Calculated properties

Calculations on Ti$_{2}$Te$_{3}$I (space group P$\bar{3}$m1, #164) with r²SCAN+rVV10 yield a mass density of 5.88 g/cm³, an energy above the convex hull of competing phases of 44 meV/atom, a cohesive energy per atom of 3.96 eV per atom and a D(E$_{F}$) of 0.49 per eV per atom.

Calculations on BiAg$_{2}$TeI$_{3}$ (space group Amm2, #38) with r²SCAN+D4 yield a mass density of 6.29 g/cm³.